Computed values

hybrid DFT (HSE06) gives HfMo₃NbTa (space group Cmm2) a mean density of states in a window of roughly ±0.2 eV centred on EF of 0.745 states/eV per atom.
DFT (PBEsol) gives FeNi₄Rh (space group Amm2) a minimum optical phonon frequency ω_min at the Γ point (imaginary modes negative) of 149.9 cm^-1.
PET-OMAD-S (machine-learned potential) gives Al₅Zn₃ (space group Cmmm) a minimum optical phonon frequency ω_min at the Γ point (imaginary modes negative) of 86.59 cm^-1.
PET-OMat-S (machine-learned potential) gives AsIn₆NP₄ (space group P3m1) (under 1 GPa) a volume per atom of 24.8 A^3/atom.
rVV10 gives Hf₂SSe₅W (space group P3m1) an elastic stiffness c33 of 48.57 GPa, an elastic stiffness c44 of 13.90 GPa and a Poisson's ratio (Voigt–Reuss–Hill average) of 0.225.
r²SCAN+rVV10+SOC gives Br₆Na₂PbSr (space group R3) a formation energy from the elements of -1.89 eV atom⁻¹.
hybrid DFT (HSE06) predicts that Al₂B₃N₃P₂ (space group R3m) has a calculated band gap of 0.00 eV.
DFT (r2SCAN) gives CrRu2Pb (space group R-3m) (on the lattice of CrRu2Sn) a mean density of states in a window of roughly ±0.4 eV centred on EF of 0.376 states/eV per atom and a largest atomic spin magnetic moment of 2.661 μ_B.
DFT (PBEsol) predicts that ordered Ga₀.₈Al₀.₂Sb (space group I4̄) has a K0 of 52 GPa.
DFT (r2SCAN) gives BiLi₂O₆Ta (space group R3) (remark: without LO-TO splitting) a highest-frequency Γ mode without LO–TO splitting of 792 cm^-1.
MACE-MPA-0 (machine-learned potential) predicts that Cs₂I₂K₂O (space group I4/mmm) has a volume per atom of 41.2 A^3/atom.
r²SCAN+SOC predicts that CaZn (space group Cmcm) has a calculated band gap of 0.00 eV.
PET-MAD-S 1.6 (machine-learned potential) predicts that MoP₂ (space group Cmc2₁) ((100) plane strained biaxially by +2%) has an E_strain of 11.59 meV/atom and a direction-averaged in-plane stress σip (positive for tension) of 5.939 GPa.
SCAN predicts that B₄Ta (space group P6₃/mmc) (remark: doubtful: it includes the strain energy of another functional's geometry) has a formation energy from the elements of -0.21 eV atom⁻¹.
hybrid DFT (HSE06) gives O₂Si (space group I4̄) an a-axis lattice constant of 8.789 angstrom, a unit-cell parameter c of 5.064 angstrom, a ρ of 2.040 g cm⁻³, a mean distance to the closest neighbouring atom of 1.608 angstrom and an avg. distance from Si to its 4 NNs of 1.609 angstrom. Measurements on O2Si (phase not stated) find a density of 2.66 g/cm³ (specific gravity).
r²SCAN-L predicts that Al₂IrMo₅ (space group P4̄m2) has a mean density of states in a window of roughly ±0.2 eV centred on EF of 0.637 states/eV per atom.